niobium silicide (NbSi) [#71] | r2SCAN meta-GGA | magnetic moment per atom: 0.00 μB/atom
Ag₂HgSnTeS₃ [#8] | r2SCAN+rVV10 | magnetic moment per atom: 0.00 μB/atom
intermetallic Y₂Ni₉Ga [#65] | r2SCAN meta-GGA | magnetic moment per atom: 0.16 μB/atom
WGe₂ (tungsten digermanide) [#180] | r2SCAN meta-GGA | magnetic moment per atom: 0.00 μB/atom
AuBe₈Sn₃Si₄As₁₆ [#82] | r2SCAN meta-GGA | magnetic moment per atom: 0.00 μB/atom
Nb₃SeS₃ [#11] | r2SCAN+rVV10 | magnetic moment per atom: 0.00 μB/atom
gold hafnium zirconium oxide (AuHf₈Zr₇O₃₂) [#1] | r2SCAN meta-GGA (remark: the magnetic order is undecided) | magnetic moment per atom: 0.02 μB/atom
Pd₃SnP₁₆F₄₈ [#160] | r2SCAN+rVV10 (remark: the magnetic order is undecided) | magnetic moment per atom: 0.03 μB/atom